[DFT-r2SCAN] Na2CdSnS4 [I-4, #82]: modulus of rigidity = 9 GPa, tensile modulus = 24 GPa
[DFT-r2SCAN] Hf2Ta2Rh [I4/mmm], (103) surface: surface formation energy = 2.23 J m⁻²
[Boltzmann equation in r2SCAN+D4] AlGeSe3 [P-31m, #162]: wave-like tunneling fraction of the lattice thermal conductivity at room temperature from the Boltzmann transport equation with r2SCAN = 3.00 %, lattice thermal conductivity (κxx + κyy + κzz)/3 at room temperature (r2SCAN, BTE) = 6.38 W m-1 K-1, mean fractional phonon linewidth ⟨Γ/ω⟩ at room temperature from vdW-corrected r²SCAN = 2.1 %, minimum principal component of κph(300 K) from the BTE at the r²SCAN level = 1.28 W m-1 K-1, maximum-to-minimum directional phonon thermal conductivity ratio at room temperature from vdW-corrected r²SCAN = 7
[HSE06 with independent particles, at long wavelengths] Rb2PuSe3 [C2/m, #12]: HSE06 independent-particle birefringence in the long-wavelength limit = 0.267, long-wavelength refractive index (HSE06-IPA) = 2.36
[r2SCAN+U] KMn3O6 [Cm, #8]: largest site-resolved magnetic moment = 3.35 Bohr magnetons, saturation magnetic polarisation Js = 0.00 T, energy of the lowest non-ferromagnetic order relative to the ferromagnetic state = -8 meV per magnetic atom
[DFT-HSE06] Pb4Hf3TeO13 [R3m, #160]: calculated direct gap Eg^dir = 3.22 eV
[strained cells' stresses (r2SCAN+rVV10)] stannite Cu2CdSiTe4 [I-42m], temperature: 600, carriers: electrons, doping: 19: longitudinal modulus used as AMSET input = 88 GPa
[Boltzmann equation in r2SCAN] BaSm2O4 [Pnma]: off-diagonal share of κ_lat at room temperature with the r2SCAN meta-GGA = 10.82 %, ratio of maximum to minimum directional lattice thermal conductivity at room temperature from the Boltzmann transport equation with the r2SCAN functional = 2.39, minimum principal component of κph(300 K) from the BTE at the r²SCAN level = 2.61 W m-1 K-1, mean relative phonon linewidth at room temperature (r2SCAN) = 2.9 %, lattice thermal conductivity (κxx + κyy + κzz)/3 at room temperature (r2SCAN, BTE) = 3.92 W m-1 K-1